r2SCAN + T-matrix and Boltzmann transport gives Bi at the C position (Bi_C) in 4H-SiC [P6_3mc] (4H polytype, C(h) site, q = +1, no phonon-carrier scattering, defect concentration 1×10²⁰ cm⁻³, directionally averaged) (remark: this method missed its lab check on dopants that give free carriers; the defect's scattering is probably a little low) a reduction of the lattice thermal conductivity at 300 K of 72 % and an added thermal resistivity at 300 K of 5.9 m K/kW.